Simulation summary

a-InGaZnO₄, O atom (bonded to 2 In and 1 Ga; 3.38 Å from the defect) at an O vacancy (charge 0; the missing O was bonded to 1 In and 3 Zn; nearest metals Zn at 1.7 Å, Zn at 1.9 Å, In at 2.0 Å, Zn at 2.5 Å and Ga at 3.5 Å); HSE06 on r2SCAN geometries (remark: such values missed their lab check; a learned potential made the glass; it may ionize in a larger cell; the sign means little, as η is near 1); ¹⁷O quadrupole coupling constant (C_Q): 3.76 MHz